Computed values

[r2SCAN+rVV10] Hf4SbN4Br2 (R-3m, no. 166): net magnetic moment μ = 0.00 Bohr magnetons per atom
[HSE06+D3] Mo2SiSe4S2 (P-3m1, no. 164): net magnetic moment μ = 0.00 Bohr magnetons per atom
[DFT-r2SCAN] Mo3O7F2 (Ama2, no. 40): net magnetic moment μ = 0.00 Bohr magnetons per atom
[r2SCAN+rVV10] AgCuHgGeTe4 (I-4, no. 82): net magnetic moment μ = 0.00 Bohr magnetons per atom
[r2SCAN+U] LiMg2O2F (P-3m1, no. 164): net magnetic moment μ = 0.00 Bohr magnetons per atom
[DFT-r2SCAN] Fe2RuBe2Si3 (P4/mmm, no. 123): net magnetic moment μ = 0.00 Bohr magnetons per atom
[DFT-r2SCAN] Li5AgSb2 (P-4m2, no. 115): net magnetic moment μ = 0.00 Bohr magnetons per atom
[DFT-PBEsol] coesite (SiO2) (C2/c, no. 15): net magnetic moment μ = 0.00 Bohr magnetons per atom
[r2SCAN+rVV10] HfMo2O8 (R-3m, no. 166): net magnetic moment μ = 0.00 Bohr magnetons per atom
[r2SCAN+rVV10] KAuH3 (P4/mbm, no. 127): net magnetic moment μ = 0.00 Bohr magnetons per atom
[r2SCAN+U] PbHfV2O8 (P-1, no. 2): net magnetic moment μ = 0.00 Bohr magnetons per atom
[r2SCAN+rVV10] Ca2Ti2SnO8 (C2/m, no. 12): net magnetic moment μ = 0.00 Bohr magnetons per atom